1. C2H6OS in P2_1/c: r2SCAN+rVV10 enthalpy of formation -0.30 eV per atom
2. europium copper iron oxide EuCu3Fe4O12 in Im-3: r2SCAN+U enthalpy of formation -1.49 eV per atom